DFT results

- HgInAsSe in R3m, No. 160: r2SCAN+rVV10 average phonon frequency of the Hg atoms 58 cm-1, average phonon frequency of the In atoms 121 cm-1, average phonon frequency of the As atoms 175 cm-1, average phonon frequency of the Se atoms 142 cm-1